{"formula": "freestanding (100)-oriented tetragonal Hf0.5Zr0.5O2 (P42/nmc) thin film with a thickness of 8 cation layers", "case": "indexed on a 3.6 × 3.6 × 5.2 Å cell, Hf and Zr in alternate planes, with 1 × (O replaced by 2 F) on each face per 37 Å² cell", "xc": "r2SCAN+rVV10", "remark": "not checked against measurements; it may have no barrier to the lower form; only metastable", "⟨q_Bader⟩ of cations in cation layer 1 (surface layer = 1, average of both faces) [e]": 2.66, "⟨q_Bader⟩ of cations in cation layer 2 (surface layer = 1, average of both faces) [e]": 2.68, "⟨q_Bader⟩ of cations in cation layer 3 (surface layer = 1, average of both faces) [e]": 2.67, "⟨q_Bader⟩ of cations in cation layer 4 (surface layer = 1, average of both faces) [e]": 2.68}
{"formula": "a free-standing (110) film of 6 cation layers cut from tetragonal (P42/nmc) ZrO2", "case": "indexed on a 3.6 × 3.6 × 5.2 Å cell, 1×2 cell, bare, held to its symmetry", "xc": "r2SCAN+rVV10", "remark": "not checked against measurements; keeps its phase only while its symmetry is held", "⟨q_Bader⟩ of cations in cation layer 1 (surface layer = 1, average of both faces) [e]": 2.60, "⟨q_Bader⟩ of cations in cation layer 2 (surface layer = 1, average of both faces) [e]": 2.67, "⟨q_Bader⟩ of cations in cation layer 3 (surface layer = 1, average of both faces) [e]": 2.69}
{"formula": "free-standing brookite TiO2 nanosheet with (010) faces and 2 cation layers", "case": "indexed on a 9.2 × 5.4 × 5.1 Å cell, bare", "xc": "r2SCAN+rVV10", "remark": "not checked against measurements; the film left that phase as it relaxed, and what it became depends on the search", "⟨q_Bader⟩ of cations in cation layer 1 (surface layer = 1, average of both faces) [e]": 2.25}
{"formula": "wurtzite AlN (0001) slab model (space group P63mc, 10 cation layers, no substrate)", "case": "2×2 cell, with 1 × (N³⁻ added on the positive face and N³⁻ taken off on the negative face) per 33 Å² cell", "xc": "r2SCAN+rVV10", "remark": "not checked against measurements", "average cation Bader charge in cation layer 1 (counted from the positive polar surface) [e]": 2.37, "average cation Bader charge in cation layer 2 (counted from the positive polar surface) [e]": 2.41, "average cation Bader charge in cation layer 3 (counted from the positive polar surface) [e]": 2.42, "average cation Bader charge in cation layer 4 (counted from the positive polar surface) [e]": 2.42, "average cation Bader charge in cation layer 5 (counted from the positive polar surface) [e]": 2.42, "average cation Bader charge in cation layer 6 (counted from the positive polar surface) [e]": 2.42}